Calculated properties

CuIn5Se4S4 (space group C2), temperature: 300 by r2SCAN meta-GGA -> lattice thermal conductivity along c at 300 K by the Boltzmann equation in r2SCAN 3.70 W/(m K)
Cs3TaO8 (space group I-42m, #121) by r2SCAN meta-GGA -> bulk modulus 31 GPa
Ti6Ni7Al16 (space group Fm-3m) by r2SCAN meta-GGA -> volume 13.9 Å³ per atom
(213) Sn2BeMgP4 surface (space group I-4, #82) by r2SCAN meta-GGA (remark: may be polar) -> surface energy 0.94 J/m²